Simulation summary

vdW-DF3-opt2 predicts that InGaAl2B2Sb6 (Cm) has a density of states within about 0.4 eV of the Fermi energy of 0.083 states/eV per atom. HSE12s gives rhombohedral ordered Ga0.5Al0.5Sb (R3m) (P = 4 GPa) a calculated band-gap energy of 1.32 eV. r2SCAN+D4 predicts that rhombohedral Li2MgZnH6 (lithium magnesium zinc hydride) (R3) has a ⟨ε∞⟩ of 4.347, a n∞ (orientational average) of 2.085 and an optical anisotropy Δn (ne − no) of 0.030. r2SCAN+rVV10 predicts that monoclinic ordered TlI0.75Cl0.25 (Cm) has an average bond length from I to its 7 closest atoms of 3.553 angstrom and an average bond length from Cl to its 7 closest atoms of 3.438 angstrom.